Task: estimate the HSE06 on r2SCAN geometries result for an O atom (bonded to 1 In, 2 Ga and 1 Zn; 2.47 Å from the defect) at an O vacancy with one H 2.6 Å away (charge -1; as H on metal; the missing O was bonded to 1 In, 1 Ga and 1 Zn; the metals nearest to the vacant site are In at 1.5 Å, Ga at 1.6 Å, Ga at 2.6 Å, Ga at 3.5 Å and Ga at 3.6 Å) in amorphous-phase InGaZnO₄ (remark: such values missed their lab check; a learned potential made the glass; the structure isn't a minimum in HSE06; metals trap two of the electrons, and in HSE06 such forms are almost never as stable as charge +1).
Answer: ¹⁷O quadrupole coupling C_Q (eQV_zz/h) 1.82 MHz

Q: What does r2SCAN give for an O atom (bonded to 2 In and 2 Ga; 2.52 Å from the defect) at an O vacancy (charge +2; the missing O was bonded to 2 In and 1 Ga; nearest metals Ga at 2.1 Å, In at 2.4 Å, In at 2.4 Å, In at 3.5 Å and Ga at 3.7 Å) in In-Ga-Zn oxide (amorphous, 3:2:1 metal atomic ratio) (remark: such values missed their lab check; a learned potential made the glass; the sign means little, as η is near 1)?
A: The ¹⁷O quadrupole coupling C_Q (eQV_zz/h) is 2.27 MHz and the η (EFG) is 0.90.

Q: What does r2SCAN give for an O atom (bonded to 3 In and 1 Ga; 2.42 Å from the defect) at interstitial H (charge -1; as H on metal; nearest metals In at 1.9 Å, In at 2.1 Å, Ga at 2.3 Å, Ga at 2.6 Å and In at 2.8 Å) in In-Ga-Zn oxide (amorphous, 10:1:1 metal atomic ratio) (remark: such values missed their lab check; a learned potential made the glass; usually not the lowest form at this charge)?
A: The ¹⁷O quadrupole coupling C_Q (eQV_zz/h) is -3.90 MHz and the η (EFG) is 0.89.

Task: estimate the r2SCAN result for an O atom (bonded to 3 Ga; 2.66 Å from the defect) at an O vacancy with one H 2.1 Å away (charge -1; as H on metal; the missing O was bonded to 3 Ga; the metals nearest to the vacant site are Ga at 1.4 Å, Ga at 1.6 Å, Ga at 2.2 Å, Ga at 3.2 Å and Ga at 3.6 Å) in amorphous-phase Ga₂O₃ (remark: such values missed their lab check; a learned potential made the glass; metals trap two of the electrons).
Answer: ¹⁷O quadrupole coupling C_Q (eQV_zz/h) 5.31 MHz and η (EFG) 0.17

Q: What does r2SCAN give for an O atom (bonded to 2 In and 1 Ga; 3.04 Å from the defect) at an O vacancy (charge 0; the missing O was bonded to 1 In and 2 Ga; nearest metals Ga at 1.5 Å, In at 1.8 Å, Ga at 2.3 Å, Ga at 3.2 Å and Ga at 3.4 Å) in amorphous In-Ga oxide (In:Ga = 1:5) (remark: such values missed their lab check; a learned potential made the glass)?
A: The ¹⁷O quadrupole coupling C_Q (eQV_zz/h) is 4.32 MHz and the η (EFG) is 0.54.

Q: What does r2SCAN give for an O atom (bonded to 2 Ga and 1 Zn; 3.17 Å from the defect) at an O vacancy (charge 0; the missing O was bonded to 2 Ga and 1 Zn; nearest metals Ga at 1.3 Å, Zn at 1.8 Å, Ga at 2.4 Å, Ga at 2.9 Å and Zn at 3.5 Å) in amorphous gallium-zinc oxide (5:1 Ga:Zn) (remark: such values missed their lab check; a learned potential made the glass)?
A: The ¹⁷O quadrupole coupling C_Q (eQV_zz/h) is 4.86 MHz and the η (EFG) is 0.35.

Q: What does HSE06 on r2SCAN geometries give for an O atom (bonded to 2 In and 1 Ga; 3.24 Å from the defect) at an O vacancy with one H 2.0 Å away (charge -1; as H on metal; the missing O was bonded to 1 In and 2 Ga; the metals nearest to the vacant site are Ga at 1.5 Å, In at 1.6 Å, Ga at 2.3 Å, Ga at 3.3 Å and Zn at 3.6 Å) in In-Ga-Zn oxide (amorphous, 1:4:1 metal atomic ratio) (remark: such values missed their lab check; a learned potential made the glass; metals trap two of the electrons, and in HSE06 such forms are almost never as stable as charge +1)?
A: The ¹⁷O quadrupole coupling C_Q (eQV_zz/h) is 5.81 MHz.

Task: estimate the LAK on r2SCAN geometries result for an O atom (bonded to 2 In and 1 Ga; 3.49 Å from the defect) at interstitial H (charge +1; as a hydroxyl; nearest metals In at 2.6 Å, In at 2.6 Å, In at 3.0 Å, In at 3.4 Å and In at 3.4 Å) in amorphous indium-gallium oxide (1:1 In:Ga) (remark: such values missed their lab check; a learned potential made the glass).
Answer: ¹⁷O quadrupole coupling C_Q (eQV_zz/h) 5.13 MHz

Q: What does LAK on r2SCAN geometries give for an O atom (bonded to 4 Zn; 3.72 Å from the defect) at an O vacancy with one H 2.2 Å away (charge -1; as H on metal; the missing O was bonded to 1 In and 3 Zn; the metals nearest to the vacant site are Zn at 1.6 Å, In at 1.9 Å, Zn at 2.1 Å, Zn at 2.2 Å and Zn at 3.2 Å) in amorphous indium-zinc oxide (1:3 In:Zn) (remark: such values missed their lab check; a learned potential made the glass; the structure isn't a minimum in HSE06; it may ionize in a larger cell; metals trap two of the electrons, and in HSE06 such forms are almost never as stable as charge +1)?
A: The ¹⁷O quadrupole coupling C_Q (eQV_zz/h) is 1.29 MHz.

Task: estimate the r2SCAN result for an O atom (bonded to 3 In and 1 Zn; 3.42 Å from the defect) at an O vacancy with one H 4.6 Å away (charge -1; as H on metal; the missing O was bonded to 3 In and 1 Zn; the metals nearest to the vacant site are In at 1.7 Å, In at 2.3 Å, In at 2.5 Å, In at 2.5 Å and Zn at 3.5 Å) in amorphous indium-zinc oxide (1:1 In:Zn) (remark: such values missed their lab check; a learned potential made the glass; it may ionize in a larger cell; metals trap two of the electrons, and in HSE06 such forms are almost never as stable as charge +1).
Answer: ¹⁷O quadrupole coupling C_Q (eQV_zz/h) -1.43 MHz and η (EFG) 0.77

Task: estimate the r2SCAN result for an O atom (bonded to 2 In and 1 Ga; to 3 In and 1 Ga without the defect; 2.20 Å from the defect) at an O vacancy (charge +2; the missing O was bonded to 1 In and 2 Ga; nearest metals Ga at 2.4 Å, In at 2.5 Å, Ga at 2.5 Å, In at 3.1 Å and Ga at 3.6 Å) in amorphous In-Ga oxide (In:Ga = 1:2) (remark: such values missed their lab check; a learned potential made the glass; includes a lasting rearrangement of the glass).
Answer: ¹⁷O quadrupole coupling C_Q (eQV_zz/h) 5.57 MHz and η (EFG) 0.17

Q: What does HSE06 on r2SCAN geometries give for an O atom (bonded to 2 In, 1 Ga and 1 Zn; 3.33 Å from the defect) at interstitial H (charge +1; as a hydroxyl; nearest metals Zn at 2.4 Å, Zn at 2.4 Å, In at 2.5 Å, In at 2.6 Å and In at 2.7 Å) in In-Ga-Zn oxide (amorphous, 2:1:3 metal atomic ratio) (remark: such values missed their lab check; a learned potential made the glass)?
A: The ¹⁷O quadrupole coupling C_Q (eQV_zz/h) is 3.21 MHz.

Task: estimate the LAK on r2SCAN geometries result for an O atom (bonded to 3 In; 2.94 Å from the defect) at an O vacancy with one H 3.9 Å away (charge +1; as H on metal; the missing O was bonded to 1 In and 3 Zn; the metals nearest to the vacant site are Zn at 2.0 Å, Zn at 2.1 Å, Zn at 2.4 Å, In at 2.5 Å and In at 3.0 Å) in In-Ga-Zn oxide (amorphous, 3:1:1 metal atomic ratio) (remark: such values missed their lab check; a learned potential made the glass).
Answer: ¹⁷O quadrupole coupling C_Q (eQV_zz/h) 4.51 MHz

Task: estimate the HSE06 on r2SCAN geometries result for an O atom (bonded to 1 In and 2 Ga; 3.01 Å from the defect) at an O vacancy (charge +2; the missing O was bonded to 4 In; nearest metals In at 2.2 Å, In at 2.4 Å, In at 2.6 Å, Ga at 2.7 Å and In at 2.8 Å) in In-Ga-Zn oxide (amorphous, 2:3:1 metal atomic ratio) (remark: such values missed their lab check; a learned potential made the glass).
Answer: ¹⁷O quadrupole coupling C_Q (eQV_zz/h) 5.81 MHz

Q: What does HSE06 on r2SCAN geometries give for an O atom (bonded to 1 In and 2 Ga; 3.64 Å from the defect) at interstitial H (charge +1; as a hydroxyl; nearest metals Ga at 2.3 Å, Ga at 2.4 Å, Zn at 2.5 Å, Zn at 2.9 Å and Ga at 3.1 Å) in In-Ga-Zn oxide (amorphous, 1:3:2 metal atomic ratio) (remark: such values missed their lab check; a learned potential made the glass; includes a lasting rearrangement of the glass)?
A: The ¹⁷O quadrupole coupling C_Q (eQV_zz/h) is 3.04 MHz.

Q: What does HSE06 on r2SCAN geometries give for an O atom (bonded to 1 In, 2 Ga and 1 Zn; 3.88 Å from the defect) at an O vacancy with one H 2.4 Å away (charge -1; as H on metal; the missing O was bonded to 3 Ga; the metals nearest to the vacant site are Ga at 1.4 Å, Zn at 2.0 Å, Ga at 2.3 Å, Zn at 3.0 Å and Ga at 3.2 Å) in In-Ga-Zn oxide (amorphous, 1:2:1 metal atomic ratio) (remark: such values missed their lab check; a learned potential made the glass; metals trap two of the electrons, and in HSE06 such forms are almost never as stable as charge +1)?
A: The ¹⁷O quadrupole coupling C_Q (eQV_zz/h) is 1.99 MHz.

Q: What does r2SCAN give for an O atom (bonded to 4 In; 2.97 Å from the defect) at an O vacancy holding one H (charge -1; as H on metal; the missing O was bonded to 3 In; nearest metals In at 1.7 Å, In at 1.9 Å, In at 2.3 Å, Zn at 3.0 Å and In at 3.8 Å) in amorphous In-Zn oxide (In:Zn = 5:1) (remark: such values missed their lab check; a learned potential made the glass; it may ionize in a larger cell; metals trap two of the electrons, and in HSE06 such forms are almost never as stable as charge +1)?
A: The ¹⁷O quadrupole coupling C_Q (eQV_zz/h) is 2.45 MHz and the η (EFG) is 0.84.

Task: estimate the LAK on r2SCAN geometries result for an O atom (bonded to 2 In and 2 Ga; 3.35 Å from the defect) at an O vacancy (charge +2; the missing O was bonded to 2 In and 1 Ga; nearest metals Ga at 2.6 Å, In at 2.6 Å, In at 2.8 Å, In at 3.2 Å and In at 3.4 Å) in amorphous indium-gallium oxide (2:1 In:Ga) (remark: such values missed their lab check; a learned potential made the glass; includes a lasting rearrangement of the glass).
Answer: ¹⁷O quadrupole coupling C_Q (eQV_zz/h) 2.52 MHz

Task: estimate the HSE06 on r2SCAN geometries result for an O atom (bonded to 1 In and 3 Zn; 2.93 Å from the defect) at interstitial H (charge -1; as a hydroxyl; nearest metals Zn at 2.7 Å, In at 2.7 Å, Zn at 2.8 Å, Zn at 3.1 Å and Zn at 3.1 Å) in amorphous indium-zinc oxide (1:2 In:Zn) (remark: such values missed their lab check; a learned potential made the glass; it may ionize in a larger cell; metals trap two of the electrons, and in HSE06 such forms are almost never as stable as charge +1; includes a lasting rearrangement of the glass).
Answer: ¹⁷O quadrupole coupling C_Q (eQV_zz/h) 2.11 MHz

Task: estimate the HSE06 on r2SCAN geometries result for an O atom (bonded to 2 Ga and 1 Zn; 2.45 Å from the defect) at an O vacancy with one H 2.2 Å away (charge -1; as H on metal; the missing O was bonded to 2 Ga and 1 Zn; the metals nearest to the vacant site are Ga at 1.2 Å, Zn at 1.9 Å, Ga at 2.4 Å, Ga at 2.7 Å and Zn at 3.1 Å) in amorphous Ga-Zn oxide (Ga:Zn = 2:1) (remark: such values missed their lab check; a learned potential made the glass; metals trap two of the electrons).
Answer: ¹⁷O quadrupole coupling C_Q (eQV_zz/h) 4.06 MHz

Q: What does r2SCAN give for an O atom (bonded to 2 Ga and 1 Zn; 3.68 Å from the defect) at interstitial H (charge -1; as a hydroxyl; nearest metals Zn at 2.3 Å, Zn at 2.4 Å, Zn at 2.4 Å, Zn at 2.7 Å and Ga at 2.9 Å) in amorphous gallium-zinc oxide (1:2 Ga:Zn) (remark: such values missed their lab check; a learned potential made the glass; it may ionize in a larger cell; metals trap two of the electrons, and in HSE06 such forms are almost never as stable as charge +1; includes a lasting rearrangement of the glass)?
A: The ¹⁷O quadrupole coupling C_Q (eQV_zz/h) is 4.92 MHz and the η (EFG) is 0.69.

Q: What does r2SCAN give for an O atom (bonded to 1 Ga and 3 Zn; 3.78 Å from the defect) at interstitial H (charge -1; as a hydroxyl; nearest metals Zn at 2.5 Å, Zn at 2.5 Å, Zn at 2.7 Å, Ga at 2.8 Å and In at 3.1 Å) in amorphous In-Ga-Zn oxide (In:Ga:Zn = 1:1:2) (remark: such values missed their lab check; a learned potential made the glass; it may ionize in a larger cell; metals trap two of the electrons, and in HSE06 such forms are almost never as stable as charge +1; includes a lasting rearrangement of the glass)?
A: The ¹⁷O quadrupole coupling C_Q (eQV_zz/h) is -3.26 MHz and the η (EFG) is 0.66.

Q: What does HSE06 on r2SCAN geometries give for an O atom (bonded to 4 In at 2.02 to 2.23 Å) in In-Ga-Zn oxide (amorphous, 5:1:3 metal atomic ratio) (defect-free, quenched sample 5) (remark: such values missed their lab check; a learned potential made the glass)?
A: The ¹⁷O quadrupole coupling C_Q (eQV_zz/h) is -2.44 MHz.

Task: estimate the r2SCAN result for an O atom (bonded to 1 Ga and 3 Zn; 2.99 Å from the defect) at an O vacancy (charge +2; the missing O was bonded to 1 Ga and 3 Zn; nearest metals Zn at 2.2 Å, Zn at 2.4 Å, Zn at 2.8 Å, Ga at 2.9 Å and Ga at 3.1 Å) in amorphous Ga-Zn oxide (Ga:Zn = 1:5) (remark: such values missed their lab check; a learned potential made the glass; includes a lasting rearrangement of the glass).
Answer: ¹⁷O quadrupole coupling C_Q (eQV_zz/h) 3.94 MHz and η (EFG) 0.48